First-principles data

FeIrBr6 (P-31c) was studied in r²SCAN+U+rVV10, where its rms displacement along one axis at 298 K (Fe) equals 0.119 Å, its rms displacement along one axis at 298 K (Ir) equals 0.101 Å and its rms displacement along one axis at 298 K (Br) equals 0.123 Å.
K2Ag4S3 (C2/m) was studied in DFT-r2SCAN, where its rms displacement along one axis at 298 K (K) equals 0.147 Å, its rms displacement along one axis at 298 K (Ag) equals 0.172 Å and its rms displacement along one axis at 298 K (S) equals 0.139 Å.
Within DFT-r2SCAN, BaMg3(P2O7)2 (P21/c) is found to have a rms displacement along one axis at 298 K (Ba) of 0.088 Å, a rms displacement along one axis at 298 K (Mg) of 0.079 Å, a rms displacement along one axis at 298 K (P) of 0.066 Å and a rms displacement along one axis at 298 K (O) of 0.086 Å.
Within r²SCAN+rVV10, Ba2ZnAs2 (Ibam) is found to have a rms displacement along one axis at 298 K (Ba) of 0.111 Å, a rms displacement along one axis at 298 K (Zn) of 0.109 Å and a rms displacement along one axis at 298 K (As) of 0.104 Å.
Within DFT-r2SCAN, SrB4S7 (Pmn2_1) is found to have a rms displacement along one axis at 298 K (Sr) of 0.116 Å, a rms displacement along one axis at 298 K (B) of 0.077 Å and a rms displacement along one axis at 298 K (S) of 0.077 Å.
Within DFT-r2SCAN, YAsS (Pnma) is found to have a rms displacement along one axis at 298 K (Y) of 0.075 Å, a rms displacement along one axis at 298 K (As) of 0.079 Å and a rms displacement along one axis at 298 K (S) of 0.076 Å.
Sr3BiAlO6 (P2_1/c) was studied in DFT-r2SCAN, where its rms displacement along one axis at 298 K (Sr) equals 0.077 Å, its rms displacement along one axis at 298 K (Bi) equals 0.081 Å, its rms displacement along one axis at 298 K (Al) equals 0.065 Å and its rms displacement along one axis at 298 K (O) equals 0.089 Å.
Within r²SCAN+rVV10, PdGeO4 (C2/m) is found to have a rms displacement along one axis at 298 K (Pd) of 0.062 Å, a rms displacement along one axis at 298 K (Ge) of 0.069 Å and a rms displacement along one axis at 298 K (O) of 0.075 Å.
Ba3SrZn2W2O12 (R3m) was studied in DFT-r2SCAN, where its rms displacement along one axis at 298 K (Ba) equals 0.077 Å, its rms displacement along one axis at 298 K (Sr) equals 0.110 Å, its rms displacement along one axis at 298 K (Zn) equals 0.078 Å, its rms displacement along one axis at 298 K (W) equals 0.058 Å and its rms displacement along one axis at 298 K (O) equals 0.096 Å.
tetragonal NH4I was studied in r²SCAN+rVV10, where its rms displacement along one axis at 298 K (N) equals 0.171 Å, its rms displacement along one axis at 298 K (H) equals 0.232 Å and its rms displacement along one axis at 298 K (I) equals 0.157 Å.
NiSbF5 (P-1) was studied in r²SCAN+U, where its rms displacement along one axis at 298 K (Ni) equals 0.098 Å, its rms displacement along one axis at 298 K (Sb) equals 0.114 Å and its rms displacement along one axis at 298 K (F) equals 0.135 Å.
Sr2VO4 (P2_1/c) was studied in r²SCAN+U, where its rms displacement along one axis at 298 K (Sr) equals 0.089 Å, its rms displacement along one axis at 298 K (V) equals 0.074 Å and its rms displacement along one axis at 298 K (O) equals 0.106 Å.
Within DFT-r2SCAN, Ni3P-type Ta3Ge is found to have a rms displacement along one axis at 298 K (Ta) of 0.064 Å and a rms displacement along one axis at 298 K (Ge) of 0.067 Å.
Within DFT-r2SCAN, EuCuTeO6 (P-31c) is found to have a rms displacement along one axis at 298 K (Eu) of 0.074 Å, a rms displacement along one axis at 298 K (Cu) of 0.066 Å, a rms displacement along one axis at 298 K (Te) of 0.060 Å and a rms displacement along one axis at 298 K (O) of 0.084 Å.
Within r²SCAN+rVV10, Bi4VTe7 (P-3m1) is found to have a rms displacement along one axis at 298 K (Bi) of 0.120 Å, a rms displacement along one axis at 298 K (V) of 0.100 Å and a rms displacement along one axis at 298 K (Te) of 0.107 Å.
YNiSn (Pnma) was studied in DFT-r2SCAN, where its rms displacement along one axis at 298 K (Y) equals 0.085 Å, its rms displacement along one axis at 298 K (Ni) equals 0.095 Å and its rms displacement along one axis at 298 K (Sn) equals 0.080 Å.
YAlTe2 (Pm) was studied in r²SCAN+rVV10, where its rms displacement along one axis at 298 K (Y) equals 0.087 Å, its rms displacement along one axis at 298 K (Al) equals 0.110 Å and its rms displacement along one axis at 298 K (Te) equals 0.088 Å.
Within DFT-r2SCAN, La6PtO12 (R-3) is found to have a rms displacement along one axis at 298 K (La) of 0.073 Å, a rms displacement along one axis at 298 K (Pt) of 0.060 Å and a rms displacement along one axis at 298 K (O) of 0.090 Å.
Within DFT-r2SCAN, Ti4GeSi7 (I212121) is found to have a rms displacement along one axis at 298 K (Ti) of 0.056 Å, a rms displacement along one axis at 298 K (Ge) of 0.068 Å and a rms displacement along one axis at 298 K (Si) of 0.072 Å.
Within DFT-r2SCAN, In(IO3)3 (P63) is found to have a rms displacement along one axis at 298 K (In) of 0.104 Å, a rms displacement along one axis at 298 K (I) of 0.114 Å and a rms displacement along one axis at 298 K (O) of 0.140 Å.
Within DFT-r2SCAN, LiCa3RuO6 (R-3c) is found to have a rms displacement along one axis at 298 K (Li) of 0.141 Å, a rms displacement along one axis at 298 K (Ca) of 0.078 Å, a rms displacement along one axis at 298 K (Ru) of 0.058 Å and a rms displacement along one axis at 298 K (O) of 0.090 Å.
YSbS3 (P2_1/m) was studied in r²SCAN+rVV10, where its rms displacement along one axis at 298 K (Y) equals 0.090 Å, its rms displacement along one axis at 298 K (Sb) equals 0.101 Å and its rms displacement along one axis at 298 K (S) equals 0.094 Å.
NiGa5 (I4/mcm) was studied in DFT-r2SCAN, where its rms displacement along one axis at 298 K (Ni) equals 0.084 Å and its rms displacement along one axis at 298 K (Ga) equals 0.106 Å.
Cd2GeAs4 (Pnma) was studied in DFT-r2SCAN, where its rms displacement along one axis at 298 K (Cd) equals 0.131 Å, its rms displacement along one axis at 298 K (Ge) equals 0.101 Å and its rms displacement along one axis at 298 K (As) equals 0.105 Å.